Compound & Case & Theory & Remark & Minimum segregation energy over all sites, relative to a substitutional site in bulk Mo (negative if bound) [eV] \\
\hline
Ga at the Σ5 (001) twist grain boundary in bcc Mo & areal solute density 1/0.99 nm⁻² & PBEsol & the same calculation in r2SCAN missed its lab check & -0.51 \\